{"formula": "amorphous gallium zinc oxide with an atomic Ga:Zn ratio of 1:2", "case": "O atom (bonded to 1 Ga and 2 Zn; 3.44 Å from the defect) at an O vacancy with one H 3.9 Å away (charge -1; as H on metal; the missing O was bonded to 4 Zn; the metals nearest to the vacant site are Zn at 1.6 Å, Zn at 1.8 Å, Zn at 1.9 Å, Zn at 2.1 Å and Zn at 2.9 Å)", "xc": "DFT (r2SCAN)", "remark": "not checked against measurements; a learned potential made the glass; it may ionize in a larger cell; metals trap two of the electrons, and in HSE06 such forms are almost never as stable as charge +1; without the cell's charged background, about 0.2 eV higher per unit of positive charge; with the core hole its sign may differ", "O 1s binding energy shift without final-state effects, relative to the O average in the defect-free film [eV]": -0.66, "initial-state oxygen 1s core-electron binding energy minus that of the same atom without the defect [eV]": -0.19}
{"formula": "amorphous In-Ga-Zn-O (In:Ga:Zn = 2:1:1)", "case": "O atom (bonded to 4 In; 2.95 Å from the defect) at an O vacancy holding two H (charge +2; as one H on metal and a hydroxyl; the missing O was bonded to 1 In, 2 Ga and 1 Zn; nearest metals Ga at 1.7 Å, Zn at 2.0 Å, In at 2.2 Å, Ga at 2.9 Å and In at 3.8 Å)", "xc": "DFT (r2SCAN)", "remark": "not checked against measurements; a learned potential made the glass; without the cell's charged background, about 0.2 eV higher per unit of positive charge; with the core hole its sign may differ", "O 1s binding energy shift without final-state effects, relative to the O average in the defect-free film [eV]": 0.04, "initial-state oxygen 1s core-electron binding energy minus that of the same atom without the defect [eV]": 0.05}
{"formula": "amorphous In-Zn oxide (In:Zn = 1:1)", "case": "O atom (bonded to 3 In and 2 Zn; 3.31 Å from the defect) at an O vacancy holding one H (charge +1; as H on metal; the missing O was bonded to 3 In; nearest metals In at 1.9 Å, In at 2.3 Å, In at 2.6 Å, Zn at 3.3 Å and Zn at 3.3 Å)", "xc": "DFT (r2SCAN)", "remark": "not checked against measurements; a learned potential made the glass; includes a lasting rearrangement of the glass; without the cell's charged background, about 0.2 eV higher per unit of positive charge; with the core hole its sign may differ", "O 1s binding energy shift without final-state effects, relative to the O average in the defect-free film [eV]": -0.04, "initial-state oxygen 1s core-electron binding energy minus that of the same atom without the defect [eV]": 0.10}
{"formula": "a-InGaZnO₄ model prepared by cooling at 3 K/ps", "case": "O atom (bonded to 1 In, 1 Ga and 2 Zn; 3.80 Å from the defect) at an O vacancy (charge +2; the missing O was bonded to 3 Ga; nearest metals Ga at 1.6 Å, Ga at 2.1 Å, Ga at 2.7 Å, Ga at 2.7 Å and In at 3.2 Å)", "xc": "DFT (r2SCAN)", "remark": "not checked against measurements; a learned potential made the glass; includes a lasting rearrangement of the glass; without the cell's charged background, about 0.2 eV higher per unit of positive charge; with the core hole its sign may differ", "O 1s binding energy shift without final-state effects, relative to the O average in the defect-free film [eV]": 0.23, "initial-state oxygen 1s core-electron binding energy minus that of the same atom without the defect [eV]": -0.03}
{"formula": "amorphous indium gallium oxide with an atomic In:Ga ratio of 2:1", "case": "O atom (bonded to 2 In and 1 Ga; 2.77 Å from the defect) at two interstitial H from a split H2 (charge 0; as one H on metal and a hydroxyl; the metals nearest to either H are In at 1.7 Å, Ga at 2.5 Å, In at 2.7 Å, In at 2.8 Å and In at 3.0 Å)", "xc": "DFT (r2SCAN)", "remark": "not checked against measurements; a learned potential made the glass; with the core hole its sign may differ", "O 1s binding energy shift without final-state effects, relative to the O average in the defect-free film [eV]": -0.48, "initial-state oxygen 1s core-electron binding energy minus that of the same atom without the defect [eV]": 0.18}
{"formula": "amorphous indium gallium oxide with an atomic In:Ga ratio of 1:1", "case": "O atom (bonded to 3 In and 1 Ga; 3.33 Å from the defect) at an O vacancy with one H 3.2 Å away (charge -1; as H on metal; the missing O was bonded to 3 In and 1 Ga; the metals nearest to the vacant site are Ga at 1.7 Å, In at 1.8 Å, In at 2.5 Å, Ga at 3.6 Å and Ga at 3.7 Å)", "xc": "DFT (r2SCAN)", "remark": "not checked against measurements; a learned potential made the glass; metals trap two of the electrons, and in HSE06 such forms are almost never as stable as charge +1; without the cell's charged background, about 0.2 eV higher per unit of positive charge; with the core hole its sign may differ", "O 1s binding energy shift without final-state effects, relative to the O average in the defect-free film [eV]": 0.59, "initial-state oxygen 1s core-electron binding energy minus that of the same atom without the defect [eV]": 0.11}
{"formula": "amorphous In-Ga-Zn-O (In:Ga:Zn = 3:1:1)", "case": "O atom (bonded to 2 In and 1 Zn; 2.99 Å from the defect) at an O vacancy holding two H (charge +2; as one H on metal and a hydroxyl; the missing O was bonded to 3 In and 1 Zn; nearest metals In at 2.1 Å, In at 2.2 Å, Zn at 2.7 Å, In at 2.7 Å and Zn at 2.9 Å)", "xc": "DFT (r2SCAN)", "remark": "not checked against measurements; a learned potential made the glass; without the cell's charged background, about 0.2 eV higher per unit of positive charge; with the core hole its sign may differ", "O 1s binding energy shift without final-state effects, relative to the O average in the defect-free film [eV]": 0.15, "initial-state oxygen 1s core-electron binding energy minus that of the same atom without the defect [eV]": 0.09}
{"formula": "amorphous In-Ga-Zn-O (In:Ga:Zn = 5:1:6)", "case": "O atom (bonded to 1 In and 2 Zn; 3.37 Å from the defect) at an O vacancy holding two H (charge 0; as two H on metals; the missing O was bonded to 1 In and 2 Zn; nearest metals Zn at 1.9 Å, In at 2.1 Å, Zn at 2.1 Å, Zn at 2.8 Å and Zn at 3.0 Å)", "xc": "DFT (r2SCAN)", "remark": "not checked against measurements; a learned potential made the glass; includes a lasting rearrangement of the glass; with the core hole its sign may differ", "O 1s binding energy shift without final-state effects, relative to the O average in the defect-free film [eV]": -0.34, "initial-state oxygen 1s core-electron binding energy minus that of the same atom without the defect [eV]": -0.01}